First-principles data

amorphous InGaZnO4 (cooled at 270 K/ps), O atom (bonded to 2 In and 1 Ga at 1.83 to 2.23 Å), defect-free, quenched sample 7 / r2SCAN (remark: such values missed their lab check; a learned potential made the glass) / electric quadrupole coupling constant C_Q of the O-17 nucleus: 5.00 MHz / η (EFG): 0.54